Calculated properties

the gas-phase reaction ZrCl4(NHMe2) → ZrCl4 + HNMe2
functional: a collision-limit estimate on r²SCAN-D4//PBE0-D3(BJ)
remark: not checked against measurements
upper limit of log10 k∞ (k∞ in s⁻¹) at 200 °C: 7.3
upper limit of log10 k∞ (k∞ in s⁻¹) at 300 °C: 9.1
upper limit of log10 k∞ (k∞ in s⁻¹) at 400 °C: 10.5

gas-phase reaction Ti(OMe)4(NHMe2) → Ti(OMe)4 + HNMe2
functional: a collision-limit estimate on r²SCAN-D4//PBE0-D3(BJ)
remark: not checked against measurements; at the collision or kT/h limit
upper limit of log10 k∞ (k∞ in s⁻¹) at 300 °C: 13.1

gas-phase reaction CF2Cl2 → CFCl2 + F
functional: a collision-limit estimate on CCSD(T)//PBE0-D3(BJ)
remark: not checked against measurements
upper limit of log10 k∞ (k∞ in s⁻¹) at 200 °C: -34.3
upper limit of log10 k∞ (k∞ in s⁻¹) at 300 °C: -25.2
upper limit of log10 k∞ (k∞ in s⁻¹) at 400 °C: -18.8

gas-phase reaction [Cu(NH2)]2 → 2 Cu(NH2)
functional: a collision-limit estimate on CCSD(T)//PBE0-D3(BJ)
remark: not checked against measurements
upper limit of log10 k∞ (k∞ in s⁻¹) at 200 °C: -9.6
upper limit of log10 k∞ (k∞ in s⁻¹) at 300 °C: -4.8
upper limit of log10 k∞ (k∞ in s⁻¹) at 400 °C: -1.3

gas-phase reaction [BiI3]2 → 2 BiI3
functional: a collision-limit estimate on PBE0-D3(BJ)
remark: not checked against measurements
upper limit of log10 k∞ (k∞ in s⁻¹) at 200 °C: 12.8

gas-phase reaction BiMe2(nPr) → BiMe2 + nPr
functional: a collision-limit estimate on CCSD(T)//PBE0-D3(BJ)
remark: not checked against measurements
upper limit of log10 k∞ (k∞ in s⁻¹) at 200 °C: -3.5
upper limit of log10 k∞ (k∞ in s⁻¹) at 300 °C: 0.5
upper limit of log10 k∞ (k∞ in s⁻¹) at 400 °C: 3.3

gas-phase reaction [GaH2Et]2 → 2 GaH2Et
functional: a collision-limit estimate on PBE0-D3(BJ)
remark: not checked against measurements
upper limit of log10 k∞ (k∞ in s⁻¹) at 200 °C: 7.4
upper limit of log10 k∞ (k∞ in s⁻¹) at 300 °C: 9.5
upper limit of log10 k∞ (k∞ in s⁻¹) at 400 °C: 11.1

the gas-phase reaction NbOBr3 → NbOBr2 + Br
functional: a collision-limit estimate on r²SCAN-D4//PBE0-D3(BJ)
remark: not checked against measurements
upper limit of log10 k∞ (k∞ in s⁻¹) at 200 °C: -24.7
upper limit of log10 k∞ (k∞ in s⁻¹) at 300 °C: -17.4
upper limit of log10 k∞ (k∞ in s⁻¹) at 400 °C: -12.2